DFT results

As1 Ba4 O1 (Cm)
functional: r2SCAN+rVV10
net magnetization: 0.00 Bohr magnetons per atom